Calculated properties

With r2SCAN, we obtain for the (102) surface of Zn4PSeSBr (I-4) a surface energy of 0.49 J/m². With r2SCAN, we obtain for the L12 PbPt3(110) surface a surface energy of 1.14 J/m². With r2SCAN, we obtain for the tetragonal MgTl2O4(110) surface (P4_122) a surface energy of 0.97 J/m². Calculations on the monoclinic SnLa3LiTe3(021) surface (Cc) with r2SCAN+rVV10 (remark: may be polar) yield a surface energy of 0.77 J/m². Calculations on the (100) surface of Sr3NTe (Cmcm) with r2SCAN yield a surface energy of 0.37 J/m². Calculations on the monoclinic YSb3S4Br4(101) surface (Pm) with r2SCAN yield a surface energy of 0.12 J/m². Calculations on the orthorhombic MoCu2O4(001) surface (Fddd) with r2SCAN yield a surface energy of 0.21 J/m². Calculations on the monoclinic GeSi4C5(10-1) surface (P2_1) with r2SCAN yield a surface energy of 2.65 J/m². Calculations on the triclinic Ta2Ca3O8(100) surface (P-1) with r2SCAN yield a surface energy of 0.95 J/m². Calculations on the baddeleyite-type scandium oxyfluoride(11-1) surface with r2SCAN yield a surface energy of 0.91 J/m². With r2SCAN+rVV10, we obtain for the orthorhombic Cd4NaCs3Te6(133) surface (F222) a surface energy of 0.30 J/m². With r2SCAN, we obtain for the orthorhombic CuGe2N3(100) surface (Cmc2_1) (remark: may be polar) a surface energy of 1.62 J/m². With r2SCAN, we obtain for the monoclinic Ru2Tm3Pr2(110) surface (C2/c) a surface energy of 1.09 J/m². With r2SCAN, we obtain for the orthorhombic Zn3Ir4V(010) surface (Pmmn) a surface energy of 2.15 J/m². Calculations on the alpha-bismuth stannate(20-1) surface (Cc) with r2SCAN yield a surface energy of 1.15 J/m². With r2SCAN+D4, we obtain for the (100) surface of BiGeSe2I (C2/m) a surface energy of 0.19 J/m². With r2SCAN, we obtain for the orthorhombic CuMg2(113) surface (Fddd) a surface energy of 1.11 J/m². With r2SCAN, we obtain for the orthorhombic CdMgLi2Te2Br2(010) surface (Pmc2_1) a surface energy of 0.17 J/m². Calculations on the (20-1) surface of Ru2Ir2Si3P (P21/c) with r2SCAN yield a surface energy of 1.78 J/m². With r2SCAN+D4, we obtain for the trigonal TaLu2S6(0001) surface (P-31m) a surface energy of 0.15 J/m². With r2SCAN, we obtain for the monoclinic Ga2BAs3(33-1) surface (Cc) a surface energy of 0.81 J/m². With r2SCAN, we obtain for the (11-1) surface of Sn7Nb12O44 (P-1) a surface energy of 1.12 J/m². With r2SCAN, we obtain for the orthorhombic Ca2Sr2Ba2H7Cl4F(131) surface (Pccm) a surface energy of 0.40 J/m². With r2SCAN, we obtain for the orthorhombic SnIn2Ir2(013) surface (Pcca) (remark: perhaps lowered by a distortion) a surface energy of 1.27 J/m². With r2SCAN+rVV10, we obtain for the orthorhombic TiAg2BaS4(100) surface (I222) a surface energy of 0.43 J/m². Calculations on the (10-11) surface of ScGaS3 (P31c) with r2SCAN+rVV10 (remark: perhaps lowered by a distortion) yield a surface energy of 0.85 J/m². With r2SCAN, we obtain for the tetragonal ZnCoFe10(001) surface (P4/mmm) a surface energy of 1.72 J/m². Calculations on the (311) surface of NbWB (Fmmm) with r2SCAN yield a surface energy of 3.19 J/m². With r2SCAN, we obtain for the orthorhombic Tl4Au2Ca5(310) surface (Pbam) a surface energy of 0.78 J/m². Calculations on the hexagonal Co5Ge(10-10) surface (P-62m) with r2SCAN yield a surface energy of 1.96 J/m². With r2SCAN+rVV10, we obtain for the monoclinic Ag2GeTe3(130) surface (Cc) a surface energy of 0.43 J/m². Calculations on the (001) surface of BaHgSe2 (Pnma) with r2SCAN+rVV10 yield a surface energy of 0.54 J/m².